DFT results

1. ZnAl$_4$As$_4$Se (R3m): r²SCAN+rVV10 V/N 22.7 Å^3/atom
2. (10$\bar{1}$0)-oriented Zr$_3$InC$_2$ MAX phase surface: r²SCAN γ$_{surf}$ 1.87 J m⁻²
3. LiLuTeS (P3m1): r²SCAN net magnetization 0.00 μB/atom
4. (11$\bar{2}$0)-oriented ScFeGe surface (P$\bar{6}$2m): r²SCAN γ$_{surf}$ 1.63 J m⁻²
5. copper tantalum selenide (Cu$_3$TaSe$_4$) (I$\bar{4}$2m): r²SCAN+rVV10 formation energy from the elements -0.41 eV atom⁻¹
6. (11$\bar{2}$2)-oriented Ta$_2$Ni$_3$Ga surface (P6$_3$/mmc): r²SCAN work function Φ 4.51 eV
7. (1 1 1)-oriented Th$_2$Hg surface (I4/mcm): r²SCAN+rVV10 work function Φ 3.41 eV
8. beta-NaFeO2-type magnesium silicon nitride, temperature: 900, bands: hse06, carriers: holes, doping: 19: AMSET without the carriers' screening of phonons (r²SCAN's bands fitted to HSE06's, with spin-orbit coupling) AMSET hole drift mobility at T = 900 K 2 cm²/Vs, second-best-axis μ$_p$ at 900 K computed with AMSET 1 cm²/Vs, Fröhlich scattering fraction for holes in the impurity-free crystal at 900 K 87 %, 1/τ$_{POP}$ (holes, pure crystal, 900 K) 378.2 per ps, hole mobility at p = 10¹⁹ cm⁻³ and 900 K (AMSET) 2 cm²/Vs, AMSET-predicted p-type electrical conductivity at a carrier density of 10¹⁹ cm⁻³ and T = 900 K 3 S/cm
9. Ca$_2$CoRu$_3$Si$_4$ (P$\bar{4}$m2), gap: HSE06: r²SCAN, with independent particles thickness giving an optical density (OD) of 3 at a wavelength of 193 nm 70 nm, n$_{film}$(193 nm) 1.84, extinction coefficient κ of the film at a wavelength of 193 nm 1.52
10. Cd$_3$TeSe$_2$ (P3m1): G0W0@r²SCAN (with r²SCAN's spin-orbit coupling added) computed lowest direct G₀W₀ quasiparticle gap including SOC 0.96 eV, lowest direct bandgap relative to the fundamental bandgap (one-shot GW with spin-orbit interaction) 0.00 eV
11. zircon-type tantalum orthoborate: r²SCAN density 8.00 g/cc, decomposition energy ΔE$_d$ (compound minus competing phases) -64 meV per atom, E$_{coh}$ 7.14 eV atom⁻¹ [measured: density = 7.86 g/cm³ (behierite)]
12. (1 0 3)-oriented MgIn$_2$Bi surface (P4/mmm): r²SCAN+rVV10 γ$_{surf}$ 0.40 J m⁻²
13. tricadmium tellurate (Cd$_3$TeO$_6$) (P2$_1$/c): HSE06, of the electrons alone, at long wavelengths birefringence Δn 0.027, refr. index 2.031
14. CdSnSbP (I2$_1$2$_1$2$_1$): HSE06 computed direct gap E$_g$^dir 0.32 eV
15. rhombohedral Bi2Te3 (R-3m): r²SCAN+rVV10 density 7.59 g/cc, decomposition energy ΔE$_d$ (compound minus competing phases) -64 meV per atom, E$_{coh}$ 2.79 eV atom⁻¹ [measured: density = 7.815 g/cm³ (tellurobismuthite), cohesive energy = 2.34 eV per atom (heats of formation)]
16. (0 0 1)-oriented Ga$_2$SiO$_5$ surface (I4$_1$/amd): r²SCAN (remark: may be polar) γ$_{surf}$ 3.48 J m⁻²